Computed values

## amorphous InGaZnO4, O atom (bonded to 1 In and 2 Ga at 1.84 to 2.12 Å), defect-free, quenched sample 3
DFT (r2SCAN) results
remark: such values missed their lab check; a learned potential made the glass
¹⁷O quadrupole coupling constant (C_Q): 5.44 MHz
electric field gradient asymmetry parameter: 0.62